Calculated properties

We ran scalar-relativistic r2SCAN on an isolated pair of neutral Si and Sb atoms (lowest electronic state found, spin-unrestricted) and found that its total spin squared ⟨S²⟩ at an interatomic distance of 0.7 Å is 0.75, its total spin squared ⟨S²⟩ at an interatomic distance of 0.8 Å is 0.75, its total spin squared ⟨S²⟩ at an interatomic distance of 0.9 Å is 0.75, its total spin squared ⟨S²⟩ at an interatomic distance of 1 Å is 0.75, its total spin squared ⟨S²⟩ at an interatomic distance of 1.1 Å is 0.76 and its total spin squared ⟨S²⟩ at an interatomic distance of 1.2 Å is 0.76.

When an atomic F adlayer on the Si/Ti-terminated C54-TiSi2(131) surface (a < b < c) (slab cell with a surface area of 1.11 nm²) is calculated with harmonic free energies on rev-vdW-DF2 (remark: not checked against measurements; rough, and ignores reactions; a lower bound, as no denser layer was counted), the θeq(200 °C, 10 Pa F2) is 18.1 per nm², the θeq(300 °C, 10 Pa F2) is 18.1 per nm² and the θeq(400 °C, 10 Pa F2) is 18.1 per nm².

When self-trapped holes (a peroxide at charge +2) in amorphous In-Ga-Zn oxide (In:Ga:Zn = 5:1:3) is calculated with HSE06 (remark: a learned potential made the glass; not checked against measurements, and a related check on crystals missed), the standard deviation of the (+2/0) charge transition level across sites at the top of the valence band is 0.13 eV and the standard deviation σ of the height of the (+2/0) defect transition level above the valence band edge, over sites at the VB top is 0.16 eV.

We ran HSE06 on r2SCAN geometries on an O vacancy (charge +1; the missing O was bonded to 1 In and 2 Ga; nearest metals In at 2.1 Å, Ga at 2.1 Å, Ga at 2.8 Å, Ga at 3.2 Å and Ga at 3.3 Å) in amorphous In-Ga-Zn oxide (In:Ga:Zn = 1:3:2) (remark: not checked against measurements; a learned potential made the glass; it may ionize in a larger cell; this form is never the stable one in HSE06) and found that its RMS field spread σB of the whole In, Ga and H EPR hyperfine pattern about its center of gravity is 548.1 mT, its root-mean-square width of the entire electron spin resonance spectrum arising from indium, gallium and hydrogen hyperfine interactions (neglecting the nucleus that broadens it most) is 29.4 mT and its fractional spin participation ratio in a supercell of approximately 170 atoms is 0.035.